MnGaGe(100) surface (P4/nmm, tetragonal), thickness t = 7.9 Å by DFT-PBE → near-Fermi-level density of states (DOS, window half-width ≈ 0.2 eV) 0.524 states/eV per atom, largest single-site spin moment (m$_{max}$) 2.749 Bohr magnetons
Ru2PSb (Pmn21) by DFT-r2SCAN (remark: doubtful: it includes the strain energy of another functional's geometry) → formation energy -0.28 eV atom⁻¹
B2 RuSi(110) surface, thickness t = 10.2 Å by DFT-PBE → electron work function 4.95 eV
Hf$_2$Au(110) surface (I4/mmm, tetragonal), thickness t = 11.3 Å by DFT-PBEsol → electron work function 3.92 eV